We ran DLPNO-CCSD(T)/CBS//B3LYP-D4 plus ωB97M-V/SMD solvation on the aqueous reaction Si(OH)2(OSiH3)(CH2CH2CH2NH2) + H3PO4 → Si(OH)2(OP(O)(OH)2)(CH2CH2CH2NH2) + SiH3(OH) (undissociated molecules at 1 mol/L in pure water, no explicit solvent) (remark: checked against only a few measurements) and found that its ΔG<sub>rxn</sub> at 25 °C is -46.0 kJ mol⁻¹.

When the aqueous reaction Si(OH)2(CH3)(OSiH3) + H2O2 → Si(OH)2(OCH3)(OSiH3) + H2O (undissociated molecules at 1 mol/L in pure water, no explicit solvent) is calculated with DLPNO-CCSD(T)/CBS//B3LYP-D4 plus ωB97M-V/SMD solvation (remark: checked against only a few measurements), the ΔG<sub>rxn</sub> at 25 °C is -336.6 kJ mol⁻¹.

When the reaction of Ta(O)(OH)<sub>2</sub>(OTa(O)(OH)<sub>2</sub>) with NH<sub>3</sub> in water to yield Ta(O)(OH)<sub>2</sub>(NH<sub>2</sub>) and Ta(O)(OH)<sub>3</sub> (undissociated molecules at 1 mol/L in pure water, no explicit solvent) is calculated with DLPNO-CCSD(T)/CBS//B3LYP-D4 plus ωB97M-V/SMD solvation (remark: checked against only a few measurements), the ΔG<sub>rxn</sub> at 25 °C is 63.7 kJ mol⁻¹.

We ran ωB97M-V/SMD//B3LYP-D4 on the reaction CH<sub>3</sub>C(O)OOH + Si(OH)<sub>3</sub>(SiH<sub>2</sub>PH<sub>2</sub>) → CH<sub>3</sub>COOH + Si(OH)<sub>3</sub>(OSiH<sub>2</sub>PH<sub>2</sub>) in aqueous solution (undissociated molecules at 1 mol/L in pure water, no explicit solvent) (remark: checked against only a few measurements) and found that its ΔG<sub>rxn</sub> at 25 °C is -553.8 kJ mol⁻¹ and its E<sub>el</sub>(products) − E<sub>el</sub>(reactants) is -561.6 kJ mol⁻¹.

When the reaction S(O)<sub>2</sub>(OH)(OOH) + SiH(OH)(SiH<sub>3</sub>)<sub>2</sub> → H<sub>2</sub>SO<sub>4</sub> + Si(OH)<sub>2</sub>(SiH<sub>3</sub>)<sub>2</sub> in aqueous solution (undissociated molecules at 1 mol/L in pure water, no explicit solvent) is calculated with DLPNO-CCSD(T)/CBS//B3LYP-D4 plus ωB97M-V/SMD solvation (remark: checked against only a few measurements), the ΔG<sub>rxn</sub> at 25 °C is -461.5 kJ mol⁻¹.

When the reaction H<sub>2</sub>O<sub>2</sub> + Ge(OH)(SiH<sub>3</sub>)<sub>3</sub> → H<sub>2</sub>O + Ge(OOH)(SiH<sub>3</sub>)<sub>3</sub> in aqueous solution (undissociated molecules at 1 mol/L in pure water, no explicit solvent) is calculated with LC-ωPBE-D3(BJ)/SMD//B3LYP-D4 (remark: checked against only a few measurements), the ΔG<sub>rxn</sub> at 25 °C is 6.6 kJ mol⁻¹.

When the aqueous reaction SiF3(SiH(SiH3)2) + H2O2 → SiF3(OSiH(SiH3)2) + H2O (undissociated molecules at 1 mol/L in pure water, no explicit solvent) is calculated with r²SCAN-D4/SMD//B3LYP-D4 (remark: checked against only a few measurements), the ΔG<sub>rxn</sub> at 25 °C is -502.1 kJ mol⁻¹.

We ran ωB97M-V/SMD//B3LYP-D4 on the aqueous reaction H<sub>3</sub>PO<sub>4</sub> + Sn(OH)<sub>3</sub>(OSnF<sub>2</sub>(OH)) → SnF<sub>2</sub>(OH)(OP(O)(OH)<sub>2</sub>) + Sn(OH)<sub>4</sub> (undissociated molecules at 1 mol/L in pure water, no explicit solvent) (remark: checked against only a few measurements) and found that its ΔG<sub>rxn</sub> at 25 °C is -7.5 kJ mol⁻¹ and its E<sub>el</sub>(products) − E<sub>el</sub>(reactants) is 8.6 kJ mol⁻¹.

When the aqueous reaction H2O2 + SiF2(OH)(NHSiH3) → SiH3(NH2) + SiF2(OH)(OOH) (undissociated molecules at 1 mol/L in pure water, no explicit solvent) is calculated with LC-ωPBE-D3(BJ)/SMD//B3LYP-D4 (remark: checked against only a few measurements), the ΔG<sub>rxn</sub> at 25 °C is 9.9 kJ mol⁻¹.

When the reaction H<sub>2</sub>O + Se(GeH<sub>3</sub>)(GeH<sub>2</sub>OH) → SeH(GeH<sub>3</sub>) + GeH<sub>2</sub>(OH)<sub>2</sub> in aqueous solution (undissociated molecules at 1 mol/L in pure water, no explicit solvent) is calculated with ωB97M-V/C-PCM//B3LYP-D4 (remark: checked against only a few measurements), the ΔG<sub>rxn</sub> at 25 °C is 14.6 kJ mol⁻¹.

When the reaction NH<sub>2</sub>OH + GeH<sub>2</sub>(OH)(GeH<sub>3</sub>) → GeH<sub>2</sub>(OH)(ONH<sub>2</sub>) + GeH<sub>4</sub> in aqueous solution (undissociated molecules at 1 mol/L in pure water, no explicit solvent) is calculated with ωB97M-V/SMD//B3LYP-D4 (remark: checked against only a few measurements), the ΔG<sub>rxn</sub> at 25 °C is -10.2 kJ mol⁻¹ and the E<sub>el</sub>(products) − E<sub>el</sub>(reactants) is -5.3 kJ mol⁻¹.

When the reaction Br<sub>2</sub> + Al(OH)<sub>2</sub>(NH<sub>2</sub>)(H<sub>2</sub>O) → NH<sub>2</sub>Br + AlBr(OH)<sub>2</sub>(H<sub>2</sub>O) in aqueous solution (undissociated molecules at 1 mol/L in pure water, no explicit solvent) is calculated with PBE0-D3(BJ)/SMD//B3LYP-D4 (remark: checked against only a few measurements), the ΔG<sub>rxn</sub> at 25 °C is 35.2 kJ mol⁻¹.

We ran LC-ωPBE-D3(BJ)/SMD//B3LYP-D4 on the aqueous exchange reaction with reactants H<sub>3</sub>PO<sub>4</sub> + Ta(O)(OH)<sub>2</sub>(NHTa(O)(OH)<sub>2</sub>) and products Ta(O)(OH)<sub>2</sub>(OP(O)(OH)<sub>2</sub>) + Ta(O)(OH)<sub>2</sub>(NH<sub>2</sub>) (undissociated molecules at 1 mol/L in pure water, no explicit solvent) (remark: checked against only a few measurements) and found that its ΔG<sub>rxn</sub> at 25 °C is -56.0 kJ mol⁻¹.

When the aq. reaction yielding Si(OH)<sub>3</sub>(NH<sub>2</sub>) + SiF<sub>3</sub>(OP(O)(OH)<sub>2</sub>) from H<sub>3</sub>PO<sub>4</sub> + Si(OH)<sub>3</sub>(NHSiF<sub>3</sub>) (undissociated molecules at 1 mol/L in pure water, no explicit solvent) is calculated with LC-ωPBE-D3(BJ)/SMD//B3LYP-D4 (remark: checked against only a few measurements), the ΔG<sub>rxn</sub> at 25 °C is -5.2 kJ mol⁻¹.

We ran r²SCAN-D4/SMD//B3LYP-D4 on the aqueous reaction SiF<sub>3</sub>(Ge(SiH<sub>3</sub>)<sub>3</sub>) + H<sub>2</sub>O<sub>2</sub> → SiF<sub>3</sub>(OGe(SiH<sub>3</sub>)<sub>3</sub>) + H<sub>2</sub>O (undissociated molecules at 1 mol/L in pure water, no explicit solvent) (remark: checked against only a few measurements) and found that its ΔG<sub>rxn</sub> at 25 °C is -435.9 kJ mol⁻¹.

When the reaction SiF<sub>3</sub>(SbH<sub>2</sub>) + H<sub>2</sub>O<sub>2</sub> → SiF<sub>3</sub>(OSbH<sub>2</sub>) + H<sub>2</sub>O in aqueous solution (undissociated molecules at 1 mol/L in pure water, no explicit solvent) is calculated with r²SCAN-D4/SMD//B3LYP-D4 (remark: checked against only a few measurements), the ΔG<sub>rxn</sub> at 25 °C is -426.7 kJ mol⁻¹.

When the aqueous reaction Si(NH2)3(OSi(OH)3) + H3PO4 → Si(OH)(NH2)3 + Si(OH)3(OP(O)(OH)2) (undissociated molecules at 1 mol/L in pure water, no explicit solvent) is calculated with DLPNO-CCSD(T)/CBS//B3LYP-D4 plus ωB97M-V/SMD solvation (remark: checked against only a few measurements), the ΔG<sub>rxn</sub> at 25 °C is 12.0 kJ mol⁻¹.

When the aqueous reaction HCl + Zr(OH)(OSiH3)3 → SiH3(OH) + ZrCl(OH)(OSiH3)2 (undissociated molecules at 1 mol/L in pure water, no explicit solvent) is calculated with DLPNO-CCSD(T)/CBS//B3LYP-D4 plus ωB97M-V/SMD solvation (remark: checked against only a few measurements), the ΔG<sub>rxn</sub> at 25 °C is -20.9 kJ mol⁻¹.

When the aqueous reaction CH3C(O)OOH + SiH2(NH2)2 → CH3COOH + SiH(OH)(NH2)2 (undissociated molecules at 1 mol/L in pure water, no explicit solvent) is calculated with ωB97M-V/C-PCM//B3LYP-D4 (remark: checked against only a few measurements), the ΔG<sub>rxn</sub> at 25 °C is -444.6 kJ mol⁻¹.

We ran ωB97M-V/C-PCM//B3LYP-D4 on the reaction HCl + Ge(GeH<sub>3</sub>)<sub>3</sub>(OGeH<sub>3</sub>) → GeCl(GeH<sub>3</sub>)<sub>3</sub> + GeH<sub>3</sub>(OH) in aqueous solution (undissociated molecules at 1 mol/L in pure water, no explicit solvent) (remark: checked against only a few measurements) and found that its ΔG<sub>rxn</sub> at 25 °C is -57.9 kJ mol⁻¹.

When the aqueous reaction Si(CH3)2(CH2Cl)(OSiH3) + HF → SiF(CH3)2(CH2Cl) + SiH3(OH) (undissociated molecules at 1 mol/L in pure water, no explicit solvent) is calculated with ωB97M-V/C-PCM//B3LYP-D4 (remark: checked against only a few measurements), the ΔG<sub>rxn</sub> at 25 °C is -27.6 kJ mol⁻¹.

When the reaction HF + Sc(OH)<sub>2</sub>(NHScF(OH)(H<sub>2</sub>O))(H<sub>2</sub>O) → Sc(OH)<sub>2</sub>(NH<sub>2</sub>)(H<sub>2</sub>O) + ScF<sub>2</sub>(OH)(H<sub>2</sub>O) in water (undissociated molecules at 1 mol/L in pure water, no explicit solvent) is calculated with LC-ωPBE-D3(BJ)/SMD//B3LYP-D4 (remark: checked against only a few measurements; the continuum hydrates HF too weakly), the ΔG<sub>rxn</sub> at 25 °C is -118.2 kJ mol⁻¹.

When the reaction HF + SiF<sub>3</sub>(CH<sub>2</sub>CH<sub>2</sub>SiH<sub>3</sub>) → SiH<sub>3</sub>(CH<sub>2</sub>CH<sub>3</sub>) + SiF<sub>4</sub> in aqueous solution (undissociated molecules at 1 mol/L in pure water, no explicit solvent) is calculated with r²SCAN-D4/SMD//B3LYP-D4 (remark: checked against only a few measurements; the continuum hydrates HF too weakly), the ΔG<sub>rxn</sub> at 25 °C is -112.9 kJ mol⁻¹.

We ran PBE0-D3(BJ)/SMD//B3LYP-D4 on the aqueous reaction H2O2 + In(OH)2(OInCl2(H2O))(H2O) → InCl2(OOH)(H2O) + In(OH)3(H2O) (undissociated molecules at 1 mol/L in pure water, no explicit solvent) (remark: checked against only a few measurements) and found that its ΔG<sub>rxn</sub> at 25 °C is 54.3 kJ mol⁻¹.